Calculated properties

| formula | symmetry | case | theory | remark | result |
|---|---|---|---|---|---|
| V5Mo2 | #139 | P = 10 GPa | TPSS | - | density of states within about 0.2 eV of the Fermi level 1.142 states/eV per atom |
| BaIn2Ga2 | I4/mmm | +2.4% biaxial strain in the (110) plane | DFT (PBEsol) | - | lowest optical phonon at the zone centre (negative if imaginary) 44.29 cm⁻¹ |
| LaZnSi | #109 | - | MACE-MPA-0 (machine-learned potential) | - | elastic constant C44 53.49 GPa; Poisson's ratio (Hill average) 0.204; longitudinal speed of sound in a polycrystal 4.829 km/s; transverse speed of sound in a polycrystal 2.945 km/s; elastic Debye temperature 343.5 K |
| Sn2AsS | #166 | - | MS-PBEl | - | density of states within about 0.2 eV of the Fermi level 0.493 states/eV per atom; mean Fermi velocity 7.010 10⁵ m/s |
| rhombohedral LaGaO3 | #167 | uniaxial strain ε = +1.2% along [1-100] | r2SCAN meta-GGA | - | lowest optical phonon at the zone centre (negative if imaginary) 27.40 cm⁻¹; mean electronic relative permittivity 4.653; long-wavelength refractive index (mean over directions) 2.157 |
| CsVOBr2Cl2 | #5 | - | DFT (PBEsol) | - | elastic Debye temperature 109.2 K |
| Ti2AlN | R3m | - | DFT (PBEsol) | - | density of states within about 0.4 eV of the Fermi level 0.446 states/eV per atom |
| K2CaCl4 | #12 | +2% equibiaxial strain in (010), other strain components zero | HSE06 hybrid DFT | - | calculated smallest direct gap 6.362 eV |
| K2MgH3F | #71 | P = 6 GPa | DD-PBE0 | - | calculated band gap 6.61 eV |
| V4GePN2 | P-6m2 | - | HISS | - | volume 11.0 Å³ per atom |
| V3Ru | #71 | - | HSE06 hybrid DFT | - | volume 12.9 Å³ per atom |
| Ca2InO3Cl | #129 | - | vdW-DF-C09 | - | volume 16.0 Å³ per atom |
| BaIr2Sn2 | #139 | - | LDA+SOC | - | density of states within about 0.2 eV of the Fermi level 0.342 states/eV per atom |
| ReMoB2 | #38 | - | HSEsol | - | lowest optical phonon at the zone centre (negative if imaginary) 152.5 cm⁻¹ |
| WAlB | #63 | - | CHGNet 0.3.0 (machine-learned potential) | doubtful: it relaxed to a cell whose proportions differ from the given one's by over 8% | volume 12.9 Å³ per atom |
| GaAl2P2As | #119 | uniaxial strain ε = +4.5% along [110] | HSE06 hybrid DFT | - | calculated smallest direct gap 2.265 eV |